DFT results

Within HSE06 (partly with r2SCAN force constants) + T-matrix and Boltzmann transport, Cu on C's site in 3C-SiC (space group F-43m) (charge +2, 1 unpaired electron, no free-carrier scattering, 1e20 defects/cm³, 300 K, relaxation-time approximation) (remark: the same calculation in r2SCAN missed its lab check on dopants that give free carriers; the defect's scattering is probably a little low; leaves out scattering by the defect's spin or reorientation; may not be converged in the phonon mesh; rough, as its electronic state depends on the k-points) is found to have a phonon frequency at 50% thermal conductivity accumulation of 3.0 THz and a phonon mean-free-path threshold below which 50% of heat conduction occurs of 280 nm.